Simulation summary

With r²SCAN, we obtain for a (30-1) slab of Sc5Rh2 in C2/c a work function φ of 3.2 eV.

With r2SCAN+rVV10, we obtain for a (0001) slab of Al2CrTe4 in P-3m1 a work function φ of 3.5 eV.

Calculations on the (010) surface of WMo in Cmmm with r²SCAN yield a work function φ of 4.7 eV.

With r²SCAN, we obtain for the (101) surface of TaGa2Al in I4/mmm a work function φ of 4.3 eV.

Calculations on a (100) slab of TiFe2Co2Ni in P4/nmm with r²SCAN yield a work function φ of 4.5 eV.

With r²SCAN, we obtain for a (110) slab of LiPdAl2 in Fm-3m a work function φ of 3.7 eV.

With r²SCAN, we obtain for a (114) slab of Y3ZrPt12 in P4/mmm a work function φ of 4.5 eV.

Calculations on a (11-22) slab of alpha-titanium in P6_3/mmc with r²SCAN yield a work function φ of 3.7 eV. When Ti (P63/mmc) is measured, the work function is 4.14 eV (contact potential).

With r²SCAN, we obtain for the (0001) surface of Ni4ZnGa6Ge2 in R-3m (no spin) a work function φ of 4.5 eV.

With r²SCAN, we obtain for a (211) slab of B2 ScRh in Pm-3m a work function φ of 3.4 eV.

With r²SCAN, we obtain for a (101) slab of Sc2Zr3In10Pb5 in F222 a work function φ of 3.9 eV.

Calculations on a (001) slab of MgRh3Ge2 in Pnma with r²SCAN yield a work function φ of 4.3 eV.

With r²SCAN, we obtain for the (010) surface of CuSe in Cmcm a work function φ of 5.0 eV.

Calculations on the (120) surface of Fe2CoB3 in P-1 with r²SCAN yield a work function φ of 5.1 eV.

With r2SCAN+rVV10, we obtain for the (001) surface of SrTa18Mo16As4 in P4/mmm a work function φ of 2.3 eV.

With r²SCAN, we obtain for the (111) surface of HfN2 in I4/mcm a work function φ of 4.5 eV.